formula & space group & system & functional & result \\
\hline
RbIn2GaI4 & P2/m & - & GAM & calculated E$_{g}$ (direct) 2.072 eV \\
HfZr$_{5}$GaSb$_{2}$ & Amm2, #38 & - & r²SCAN & maximum first-shell Hf–neighbour separation r$_{max}$ 3.330 Å \\
Cu8AgAu & P2/m & on the lattice of Pt8AgAu & r²SCAN & calculated VBM–CBM gap 0.00 eV \\
Co$_{4}$Ni$_{4}$N & I4/mmm, #139 & under uniaxial strain of +3.6% in the [001] direction, other dimensions fixed & rev-vdW-DF2 & net spin moment 0.83 Bohr magnetons per atom \\
GaBPAs & R3m, #160 & - & PET-MAD-S 1.6 (machine-learned potential) & formation energy -0.22 eV atom⁻¹ \\
FeNi$_{5}$ & Cmmm, #65 & uniaxially strained by +1.5% along [001] & EAM (force field) & strain energy 0.878 meV per atom; uniaxial stress σ (positive in tension) 1.762 GPa \\
BeCN$_{2}$ & I-42d, #122 & ε$_{biax}$ = +0.75% in the (001) plane & GGA-PBEsol & directional harmonic mean hole mass ⟨1/m$_{h}$*⟩⁻¹ 1.695 m₀; strain energy 0.266 meV per atom; average in-plane stress (tensile positive) 0.835 GPa \\
InGa2AlAs4 & Pm & -0.75% uniaxial strain along [100] & PBE0@PBE & calculated VBM–CBM gap 1.67 eV \\